Simulation summary

- calcium hydride iodide, freestanding sheet: r2SCAN+D3(BJ)-ATM+SOC E_vac − E_CBM 2.46 eV
- CdI2, sheet: HSE06 E_vac − E_CBM 3.44 eV
- lead sulfide, freestanding sheet: PBEsol E_vac − E_CBM 2.90 eV
- gallium(II) sulfide, freestanding sheet: HSEsol E_vac − E_CBM 3.64 eV